Ag3VSe4 [Imm2]
functional: SevenNet-l3i5 (machine-learned potential)
remark: doubtful: it relaxed to a cell whose proportions differ from the given one's by over 8%
formation energy: -0.25 eV/atom

Ni$_{6}$Se [R-3m, no. 166]
functional: PBEsol
formation energy: 0.05 eV/atom

In5AlP4Sb2 [Pm]
functional: BEEF-vdW
formation energy: -0.17 eV/atom

S$_{3}$SeSnZr [Cm, no. 8]
functional: SCAN+rVV10
remark: doubtful: it includes the strain energy of another functional's geometry
formation energy: -1.05 eV/atom